Calculated properties

Compound; Space group; Case; Method; Result
BaPt2As2; No. 139; -; PET-OMAD-S (machine-learned potential); lowest optical-branch frequency at the BZ center (negative for an imaginary mode) 80.73 cm-1
Ca2Ta2O7; Fd-3m; at 7.5 GPa; PBEsol; "lowest optical-branch frequency at the BZ center (negative for an imaginary mode) 54.27 cm-1; one-third of the trace of the high-frequency dielectric tensor 4.952; long-wavelength index of refraction (isotropic average) 2.225; birefringence n_∥ − n_⊥ relative to the optic axis 0.000"
TiV4W; F-43m; -; r²SCAN; lowest optical-branch frequency at the BZ center (negative for an imaginary mode) 147.3 cm-1
HfNbSi2As2; No. 99; -; HSE06; lowest optical-branch frequency at the BZ center (negative for an imaginary mode) 102.4 cm-1